Calculated properties

Compound	Space group	Case	Method	Result
NbNiPt intermetallic	C2/c, no. 15	+1.5% biaxial strain in the (001) plane	DFT-PBEsol	density of states within about 0.2 eV of the Fermi level 0.703 states/eV per atom; energy relative to the unstrained cell 9.182 meV/atom; mean in-plane stress, positive in tension 6.652 GPa
CoPt8	I4/mmm	+1.5% biaxial strain in the (001) plane	PBEsol+SOC	density of states within about 0.2 eV of the Fermi level 1.439 states/eV per atom; largest spin moment on one atom 2.069 μB; largest orbital moment on one atom, in size 0.053 μB
MgGaPd$_2$ intermetallic	Fm$\bar{3}$m, no. 225	-	hybrid DFT (HSE06)	density of states within about 0.2 eV of the Fermi level 0.323 states/eV per atom; mean Fermi velocity 10.66 10⁵ m/s
TlIrTe$_2$ (thallium iridium telluride)	P$\bar{3}$m1, no. 164	on the lattice of KIrTe2	LDA (VWN)	density of states within about 0.2 eV of the Fermi level 0.292 states/eV per atom; mean Fermi velocity 4.202 10⁵ m/s
CoPdPt$_2$N (cobalt palladium platinum nitride)	P4/mmm, no. 123	on the lattice of CoPdNi2N	DFT-PBEsol	density of states within about 0.2 eV of the Fermi level 1.087 states/eV per atom; spin polarisation near the Fermi level -40.43 %; largest spin moment on one atom 1.182 μB
Pt$_2$GaSi (platinum gallium silicide)	P4/mmm, no. 123	-	DFT (r2SCAN)	density of states within about 0.2 eV of the Fermi level 0.300 states/eV per atom; mean Fermi velocity 8.568 10⁵ m/s; Drude plasma energy (mean over directions) 6.733 eV; Drude plasma energy (in the basal plane) 6.949 eV; Drude plasma energy (along c) 6.277 eV; resistivity times mean free path, ρλ (mean over directions) 10.27 10⁻¹⁶ Ω m²
Ti2AgAl3	Cmmm	+1.5% biaxial strain in the (010) plane	DFT-PBEsol	density of states within about 0.2 eV of the Fermi level 0.514 states/eV per atom; energy relative to the unstrained cell 4.502 meV/atom; mean in-plane stress, positive in tension 2.921 GPa
BaMgAu$_2$Si$_2$ (barium magnesium gold silicide)	P$\bar{3}$m1, no. 164	-	MGGAC	density of states within about 0.2 eV of the Fermi level 0.402 states/eV per atom
NbRuIrCo intermetallic	Pmmm, no. 47	at 6 GPa	SCAN	density of states within about 0.2 eV of the Fermi level 0.740 states/eV per atom; mean Fermi velocity 4.317 10⁵ m/s
CdSe (cadmium selenide)	Fm$\bar{3}$m, no. 225	+2% biaxial strain in the (001) plane	AM05	density of states within about 0.2 eV of the Fermi level 0.292 states/eV per atom; mean Fermi velocity 4.038 10⁵ m/s
Ta2W2Nb	I4mm	-	optB86b-vdW	density of states within about 0.2 eV of the Fermi level 0.864 states/eV per atom
ScHfMo$_4$ intermetallic	F$\bar{4}$3m, no. 216	at 10 GPa	TM	density of states within about 0.2 eV of the Fermi level 0.709 states/eV per atom